{"compound": "cubic iridium (111)/trigonal lanthanum oxide (0001) junction, lattice match 2", "method": "r2SCAN+rVV10", "shortest distance across [Å]": 2.10, "interface dipole [eV]": 1.65}
{"compound": "yttrium monosilicide on top of germanium (110)", "method": "r2SCAN", "interface energy [J/m²]": -0.809}